First-principles data

## Ga₂Al₃P₅ in R3m, No. 160, uniaxial strain ∥ [112̄0]: +3.6%
r2SCAN meta-GGA results
theoretical energy band gap: 1.56 eV